Simulation summary

Al2CO in Pna21 / r2SCAN meta-GGA / position of the strongest infrared absorption band: 833 cm-1 / IR intensity of the most intense mode: 728 km/mol / total intensity of the IR-active modes: 4452 km/mol / highest polar longitudinal optical phonon frequency: 960 cm-1
SnTe2S6 in C2/m, electrons / HSE06 with spin–orbit coupling / maximum power factor divided by relaxation time at 300 K with a Seebeck coefficient magnitude of at least 100 μV/K: 3.7 ×10¹⁰ W/(m K² s) / maximum power factor divided by relaxation time at 600 K with a Seebeck coefficient magnitude of at least 100 μV/K: 17 ×10¹⁰ W/(m K² s)
indium monosulfide in #160, conduction electrons / HSE06 with spin–orbit coupling / Seebeck coefficient at 300 K and a carrier concentration of 1e+18 cm⁻³: -278 μV/K / Seebeck coefficient at 300 K and a carrier concentration of 1e+19 cm⁻³: -110 μV/K / Seebeck coefficient at 300 K and a carrier concentration of 1e+20 cm⁻³: -29 μV/K
ordered BaSe$_{1.5}$S$_{0.5}$ in #1 / r2SCAN meta-GGA (remark: signs depend on the cell's orientation) / second-order NLO tensor element d$_{11}$: 0.62 pm/V / second-order NLO tensor element d$_{23}$: 0.25 pm/V / second-order NLO tensor element d$_{14}$: 0.12 pm/V / second-order NLO tensor element d$_{33}$: 0.05 pm/V
HgCd$_2$S$_3$ in #36 / r2SCAN+rVV10 and r2SCAN / stiffness matrix element C$_{44}$: 12.9 GPa / stiffness matrix element C$_{55}$: 12.7 GPa / stiffness matrix element C$_{66}$: 14.0 GPa
B2 YMg in #221 / r2SCAN meta-GGA / square root of the per-axis mean-square displacement (MSD) of Y at 0 K: 0.046 Å / square root of the per-axis mean-square displacement (MSD) of Mg at 0 K: 0.063 Å
MgGaN in #129 / r2SCAN meta-GGA / Mg-projected ⟨ω$_{ph}$⟩: 286 cm-1 / Ga-projected ⟨ω$_{ph}$⟩: 166 cm-1 / N-projected ⟨ω$_{ph}$⟩: 472 cm-1
Sr2Ga2O5 in Pbca / r2SCAN meta-GGA / r.m.s. amplitude of vibration of oxygen parallel to the a axis at 298 K: 0.094 Å / rms displacement u$_{rms}$ of O along [010] at T = 298 K: 0.091 Å / root-mean-square displacement of oxygen along the c axis at 298 K: 0.096 Å
tin(II) phenylphosphonate in #9, conduction electrons / r2SCAN with spin–orbit coupling / maximum S²σ/τ at 300 K: 13 ×10¹⁰ W/(m K² s) / maximum S²σ/τ at 600 K: 19 ×10¹⁰ W/(m K² s) / maximum S²σ/τ at 900 K: 18 ×10¹⁰ W/(m K² s)
gamma-lead tetragermanate / r2SCAN meta-GGA / stiffness matrix element C$_{11}$: 174 GPa / stiffness matrix element C$_{12}$: 75.5 GPa / stiffness matrix element C$_{13}$: 90.0 GPa / stiffness matrix element C$_{22}$: 183 GPa / stiffness matrix element C$_{23}$: 82.6 GPa / stiffness matrix element C$_{33}$: 236 GPa
Cu2MgSiSe3S in Cm / r2SCAN meta-GGA / ε$_s$: 9
cubic perovskite barium zirconate, holes / HSE06 with spin–orbit coupling / Seebeck coefficient at 900 K and a carrier concentration of 1e+18 cm⁻³: 852 μV/K / Seebeck coefficient at 900 K and a carrier concentration of 1e+19 cm⁻³: 654 μV/K / Seebeck coefficient at 900 K and a carrier concentration of 1e+20 cm⁻³: 456 μV/K / Seebeck coefficient at 900 K and a carrier concentration of 1e+21 cm⁻³: 259 μV/K